DFT results

When an inhibitor layer of benzotriazole (bound by benzotriazole → C6H5N3*) on clean W(110) surface (1.48 nm² cell) is calculated with optB88-vdW//r²SCAN+rVV10 (remark: r2SCAN+rVV10 missed its lab check on layers' densities and losses; sensitive to the site), the saturated surface coverage, with filling stopped when sites run out or the energy gain per further molecule is more than 2.0 eV below that of the first is 2.0 molecules per nm².

When an inhibitor layer of butanethiol (bound by BuSH + NH2* → C4H9S* + NH3) on (101)-oriented α-cristobalite SiO2 capped with 4.9 NH2 per nm² of surface (1.63 nm² cell) is calculated with HSE06-D3(BJ)//r²SCAN+rVV10 (remark: r2SCAN+rVV10 missed its lab check on layers' densities and losses; the slab has a lower form; this layer may not form), the saturated surface coverage, with filling stopped when sites run out or the energy gain per further molecule is more than 0.5 eV below that of the first is 4.9 molecules per nm².

We ran optB88-vdW//r²SCAN+rVV10 on an inhibitor layer of butylamine (bound by BuNH2 → C4H10N* + ½ H2) on clean Ru(0001) surface (1.57 nm² cell) (remark: r2SCAN+rVV10 missed its lab check on layers' densities and losses) and found that its saturated surface coverage, with filling stopped when sites run out or the energy gain per further molecule is more than 1.1 eV below that of the first is 3.2 molecules per nm².

We ran optB88-vdW//r²SCAN+rVV10 on an inhibitor layer of pivalic acid (bound by tBuCOOH + OH* → C5H9O2* + H2O) on amorphous Al2O3 with 7.2 OH per 100 Å² of surface (1.11 nm² cell) (remark: r2SCAN+rVV10 missed its lab check on layers' densities and losses; one patch of a glass that a learned potential made; the slab has a lower form) and found that its saturated surface coverage, with filling stopped when sites run out or the energy gain per further molecule is more than 1.0 eV below that of the first is 3.6 molecules per nm².